[DFT (PBE)] Ta4VFe5B5 in Pmmn: lattice parameter a = 3.160 Å, cell length b = 17.24 Å, length of lattice vector c = 5.931 Å
[DFT (PBE)] B20 RuGe in P213, +1% biaxial strain in the (111) plane: lattice parameter a = 4.911 Å, ρ = 9.740 g cm⁻³, mean distance to the closest neighbouring atom = 2.475 Å, minimum first-shell distance around Ru = 2.459 Å, longest center-to-vertex distance in the Ru coordination polyhedron = 3.023 Å, strain perpendicular to the (111) plane = -0.586 % [measured: unstrained RuGe (FeSi type, P213): a = 4.846 Å (x-ray diffraction)]
[DFT (PBE)] ordered Ta0.5Nb0.5MoSe4, freestanding sheet: lattice parameter a = 6.809 Å, cell length b = 11.81 Å, mean distance to the closest neighbouring atom = 2.567 Å, out-of-plane distance between the outermost atoms = 3.364 Å, minimum first-shell distance around Se = 2.560 Å, longest center-to-vertex distance in the Se coordination polyhedron = 2.608 Å
[DFT (PBE)] HfTaC2 in P4/mmm, at 20 GPa: lattice parameter a = 3.158 Å, length of lattice vector c = 4.448 Å, ρ = 14.35 g cm⁻³, mean distance to the closest neighbouring atom = 2.224 Å, minimum first-shell distance around Ta = 2.224 Å, longest center-to-vertex distance in the Ta coordination polyhedron = 2.233 Å [measured: Ta0.5Hf0.5C (alloy, rock salt, Fm-3m) at ambient pressure: density = 13.6 g/cm³ (X-ray diffraction)]